- MgZn₃Se₄ in #215, cadmium-for-magnesium substitution (Cd_Mg), ordered phase of the alloy: hybrid DFT (HSE06) sole stable charge state 0.00 e
- C in Fd-3m, Fe on C's site, charge +1, spin 1/2, about D2d symmetry, nucleus: C with 4 C at 1.53 to 1.54 Å, 3.91 Å from the atom with the most spin, mean of 8 alike: PBEsol on HSE06 geometries (remark: not a gapped ground state in this method) A_iso(¹³C) -0.32 MHz, anisotropic ¹³C HFC A_aniso (A∥ = A_iso + 2A_aniso) -0.19 MHz, integrated spin magnetization in the atom's Voronoi volume 0.000 electrons
- NH3 adsorbed on Rh(211) precovered with 1.7 (EtCp) per nm², 1.78 nm² cell: RPBE//rev-vdW-DF2 (remark: the same calculation in rev-vdW-DF2 missed its lab check on clean surfaces) adsorption energy, with more negative values meaning stronger binding -0.43 eV
- cubic Y₂O₃, zirconium-hafnium pair (Zr_Y–Hf_Y), charge +1, spin 1/2, on the Y site with 6 O at a mean 2.28 Å and the Y site with 6 O at a mean 2.28 Å, about C1 symmetry, nucleus: Hf with 6 O at 2.09 to 2.13 Å, part of the defect, 4.04 Å from the atom with the most spin: r²SCAN on HSE06 geometries (remark: hardly checked against measurements for such a metal; the isotropic part lacks core polarization) Hf-177 isotropic HFCC 18.6 MHz, ¹⁷⁷Hf dipolar HFC A_dip (A∥ = A_iso + 2A_dip) 0.26 MHz
- amorphous In-Ga-Zn-O (In:Ga:Zn = 3:1:1), In atom (neighbours O at 2.06, 2.09, 2.10, 2.12 and 2.18 Å; nearest metal In at 3.19 Å; 2.17 Å from the defect) at an O vacancy with one H 2.9 Å away (charge 0; as H on metal; the missing O was bonded to 2 In, 1 Ga and 1 Zn; the metals nearest to the vacant site are Ga at 1.6 Å, In at 2.2 Å, In at 2.3 Å, Zn at 2.4 Å and Ga at 3.2 Å): DFT (r2SCAN) (remark: a learned potential made the glass; the structure isn't a minimum in HSE06; it may ionize in a larger cell; this form is never the stable one in HSE06) s contribution to the local spin moment in the PAW sphere 0.002 electrons, p-electron spin moment of the atom within its PAW sphere 0.001 electrons, net spin of d character in the atom's projector augmented-wave sphere 0.004 electrons
- wurtzite GaN in P63mc, B on Ga's site next to Sc on Ga's site, charge +1, Cs symmetry: PBEsol at r²SCAN's lattice average B–N bond length over 3 bonds to the defect B 1.520 angstrom
- HfZrO4 in Pc, vacancy of O next to a vacancy of Zr, on the O site with 2 Hf + 1 Zr neighbours at a mean 2.11 Å, net spin 0 μB at charge +2 and 1 μB at charge +1, in a metastable form at charge +2: DD-r²SCAN configuration coordinate displacement ΔQ for the +2/+1 transition 6.92 amu^½ Å, maximum atomic displacement between charge states +2 and +1 0.87 angstrom
- single Ta adatom on the Nb(100) surface: transition-state theory on PBEsol with r²SCAN+rVV10's prefactor (remark: the same calculation in r2SCAN+rVV10 missed its lab check on barriers) adatom hop rate per path along the easy diffusion direction at 25 °C 0.00021 s⁻¹, adatom hop rate per path along the easy diffusion direction at 100 °C 0.37 s⁻¹, adatom hop rate per path along the easy diffusion direction at 250 °C 1900 s⁻¹, adatom hop rate per path along the easy diffusion direction at 400 °C 210000 s⁻¹
- monoclinic HfO₂, nitrogen-calcium pair (N_O–Ca_Hf), charge +1, spin 1, on the O site with 3 Hf at a mean 2.08 Å, about C1 symmetry, nucleus: Ca with 6 O at 2.14 to 2.43 Å and 1 N at 2.37 Å, part of the defect, 2.37 Å from the atom with the most spin: DD-PBE0 on HSE06 geometries ⁴³Ca quadrupolar coupling constant CQ -2.89 MHz, integrated spin magnetization in the atom's Voronoi volume 0.022 electrons
- bare W(110) slab, surface W atom (bonded to 10 W, and to N and Ta of the adsorbate; 0.2 Å above the adsorbate-free surface's top heavy atom; one of 2 alike) beside intact adsorbed Ta(NMe2)5, coverage = 0.88/nm2: RPBE ΔSCF on r²SCAN+rVV10 geometries (remark: its lab check passed, but had no case like this; partly dissociated, with a bond stretched by over 18%; at best metastable, as a reacted form is lower) BE(W 4f7/2) relative to the Fermi edge with single-line experimental calibration 31.28 eV, ΔEB(W 4f7/2) relative to the substrate line -0.11 eV
- Mo₃Si in #223, gallium diffusion via vacancies, substitutional on the Mo site, paired with V_Mo: optB86b-vdW on r²SCAN geometries (remark: not checked against measurements; an upper bound; activation energies built on it missed their lab check) barrier to long-range 3D migration 2.32 eV, energy of the highest solute–vacancy exchange transition state above the lowest-energy solute–vacancy pair 0.96 eV
- OH-terminated amorphous InGaZnO₄ (6.9 OH nm⁻²), band of the Ga-O stretch of OH bonded to Ga (the lower in wavenumber of 2 such; one mode per cell) at the reacting site before the step O-H* + O-ZnEt* → (O)2Zn* + C2H6 (earlier: ZnEt2 binds at O-H and loses Et as C2H6), cell area 1.2 nm²: DFT-PBEsol (remark: not checked against measurements; one small patch, and a learned potential made the glass; rough, from few k-points) IR intensity per cell summed over both in-plane directions 5.8 km/mol
- hafnon (HfSiO₄), silicon-boron pair (Si_Hf–B_Si), charge -2, spin 1/2, about Cs symmetry, nucleus: Si with 3 O at 1.75 to 1.80 Å, part of the defect and with the most spin: DD-PBE0 on HSE06 geometries (remark: the isotropic part lacks core polarization) isotropic hyperfine interaction with the ²⁹Si nucleus -2539 MHz, A_dip(²⁹Si) (A∥ = A_iso + 2A_dip) -50.2 MHz
- a shorted capacitor of polar (Pca21) ZrO2 (001) between Ti-ended TiN(111) electrodes, 8 cation planes thick, rock-salt TiN strained to fit the film, abrupt single-domain model, polarization counted from cubic fluorite, with 1/2 O removed and 1/2 N added for each outermost cation at its top interface: PBEsol on r²SCAN+rVV10 geometries (remark: not checked against measurements; a band edge is near the Fermi level in r2SCAN+rVV10, so carriers may spill into the film; electrons in the film probably pin an interface's barrier) ΔΦBn (mean of top and bottom interfaces, up minus down polarization) -0.07 eV
- zinc-blende CdTe in #216, phosphorus-arsenic pair (P_Te–As_Te), charge +2, atom: Cd with 1 P at 2.50 Å and 2 Te at 2.78 to 2.79 Å, 2.5 Å from the defect: PBEsol ΔSCF on r²SCAN geometries (remark: such values missed their lab check, which had only other elements) binding-energy shift of the Cd 3d photoemission peak from its position in the defect-free material 0.68 eV
- anatase TiO₂ in #141, Ptᵢ diffusion, path: the lowest for long-range travel, charge +2: DFT-PBEsol (remark: not checked against measurements) Em 1.55 eV, activation volume for migration (positive when the barrier increases with pressure) 4.6 Å³, biaxial strain sensitivity of the activation energy for migration, (001) plane, tension positive 3 meV/%, min. dE_m/dε over orientations (uniaxial stress ∥ [100], tensile ε > 0) -57 meV/%, highest change in migration barrier per unit tensile strain over all orientations, uniaxial stress along [100] 59 meV/%